DFT results

We ran TASK on r2SCAN+rVV10 geometries on Sb-doped 2H-MoTe2 (P63/mmc) with 1% of Te sites substituted (2.6×10²⁰ cm⁻³) (bulk layered host at its undoped r2SCAN+rVV10 lattice constants, regularly spaced neutral dopants, without spin-orbit effects) (remark: not checked against measurements; the sampled k-points may miss some valleys) and found that its Fermi energy measured down from the top of the valence band in the dopant-free host with as many holes and a uniform neutralizing background is 0.090 eV.
When the reaction CH3CH2CH2CH* → CH3CH2CH2C* + H* on Ir(100) is calculated with optB88-vdW//rev-vdW-DF2 (remark: the same calculation in rev-vdW-DF2 missed its lab check), the activation energy (Ea) relative to the adsorbed reactant state is 0.24 eV.
We ran HISS on molybdenum on the silicon site near the a-SiO2/1L-MoS2 interface (6.9 Å into the amorphous SiO2 from interface 2, at a site bonded to 4 O, Fermi level at the VBM of monolayer MoS2, against bcc Mo and Si) (remark: one site in one model; a hybrid's energy for a metal is a doubtful reference; not checked against measurements) and found that its formation energy of the +1 charge state is 4.33 eV and its formation energy of the 0 charge state is 4.67 eV.
When a W_Hf-V_Hf pair in HfO4Zr (No. 7) (polar orthorhombic phase, Hf and Zr in alternate (001) planes, charge -1, spin 1/2, about C1 symmetry, nucleus: O with 2 Zr at 2.15 to 2.28 Å, 2 Hf at 2.17 to 2.25 Å and 1 O at 2.23 Å, 2.23 Å from the atom with the most spin) is calculated with hybrid DFT (HSE06) (remark: this charge is never the stable one), the p contribution to the site's PAW-sphere spin magnetisation is 0.130 electrons.
When the reaction Al-O + CH3OH → Al-OCH3 + H-O of one molecule with one Al-O bond in LaAlO3 (amorphous) (local environment of one typical 1.81 Å bond: 4 O around the attacked Al, 2 Al and 2 La around the departing O, with angles of 94°, 97° and 158° to the bond at the latter) is calculated with r2SCAN+rVV10 (remark: not checked against measurements; a learned potential made the glass; other bonds change too; the search is unsure in glasses with a metal), the E(pre-reaction complex) − E(empty glass) − E(free molecule) is 1.86 eV.
We ran hybrid DFT (HSE06) on C on O's site in bixbyite In2O3 (Ia-3) (charge +3, spin 1/2, about C1 symmetry, nucleus: In with 6 O at 2.13 to 2.20 Å, 6.4 Å from the atom with the most spin) (remark: this charge is never the stable one; the isotropic part lacks core polarization) and found that its A(¹¹⁵In) principal value (smallest in magnitude) is 64.5 MHz, its indium-115 hyperfine tensor eigenvalue with the second-largest absolute value is 64.6 MHz and its ¹¹⁵In hyperfine A-tensor eigenvalue with the largest absolute value is 70.6 MHz.
We ran LAK on r2SCAN geometries on an O atom (bonded to 2 Ga; 3.00 Å from the defect) at interstitial H (charge +1; as a hydroxyl; nearest metals Ga at 2.4 Å, Ga at 2.5 Å, Ga at 2.7 Å, Ga at 3.0 Å and Ga at 3.5 Å) in amorphous Ga2O3 (remark: such values missed their lab check; a learned potential made the glass; includes a lasting rearrangement of the glass) and found that its ¹⁷O quadrupolar coupling constant C_Q is -5.46 MHz.
When a Cu_Zn-Na_Zn pair in OZn (charge -1, spin 1/2, about Cs symmetry, nucleus: Zn with 4 O at 1.92 to 1.98 Å, 3.2 Å from the atom with the most spin, mean of 2 alike) is calculated with DD-PBE0 on HSE06 geometries (remark: the isotropic part lacks core polarization), the a_iso(⁶⁷Zn) is -2.43 MHz and the ⁶⁷Zn anisotropic hyperfine constant b (A∥ = a + 2b) is -0.33 MHz.
We ran rev-vdW-DF2 on *RhCl3 → *RhCl2 + *Cl on CH3*-precovered Rh(111), 7.0 CH3* nm⁻² (supercell area of 1.01 nm²) (remark: the saddle has no imaginary mode on a rigid slab) and found that its r(Rh···Cl) of the scissile bond in the transition structure is 3.04 angstrom, its transition-state net Bader charge of the adsorbate is -0.77 e and its ZPE correction to the forward barrier is 0.00 eV.
When the gas-phase reaction W(CH3)6 + HBr → W(CH3)5Br + CH4 is calculated with r2SCAN-D4//ωB97X-D3(BJ) (remark: the same calculation in ωB97M-V missed its lab check on transition metals' reaction enthalpies), the ΔHr(T = 298 K) is -158.6 kJ mol⁻¹.
When an In atom (bonded to 5 O; to 7 O without the defect; 2.70 Å from the defect) at an O vacancy (charge +2; the missing O was bonded to 1 In and 2 Ga; nearest metals Ga at 2.6 Å, In at 2.7 Å, In at 2.9 Å, Ga at 2.9 Å and Ga at 3.5 Å) in amorphous In-Ga oxide (In:Ga = 2:1) is calculated with DFT (r2SCAN) (remark: such values missed their lab check, which had only other elements; a learned potential made the glass; includes a lasting rearrangement of the glass), the quadrupole coupling constant C_Q of ¹¹⁵In is 253 MHz and the EFG tensor asymmetry is 0.58.
When the reaction Ge-H* + Si2Cl6 → Ge-Cl* + SiH(SiCl3)Cl2 (ligand's swap with surface hydrogen; SiCl3 = trichlorosilyl) on 2×1-reconstructed Ge(100) with each dimer atom terminated by one H (1.28 nm² supercell) is calculated with transition-state theory on RPBE//r2SCAN+rVV10 (remark: not checked against measurements), the common logarithm of the barrier-crossing frequency per free site, in s⁻¹, from the gas at 1 Torr and 100 °C is -26.6, the common logarithm of the barrier-crossing frequency per free site, in s⁻¹, from the gas at 1 Torr and 200 °C is -20.9, the common logarithm of the barrier-crossing frequency per free site, in s⁻¹, from the gas at 1 Torr and 300 °C is -17.2 and the common logarithm of the barrier-crossing frequency per free site, in s⁻¹, from the gas at 1 Torr and 400 °C is -14.5.